DFT results

- amorphous Si0.64H0.23C0.08N0.05 (2.295 g/cm3): r2SCAN+rVV10 (remark: a learned potential made the glass) tensile modulus 109 GPa, mean coordination number ⟨r⟩ 3.94, average distance between bonded atoms 2.226 Å, energy of formation 0.101 eV/atom, pressure P 2.9 GPa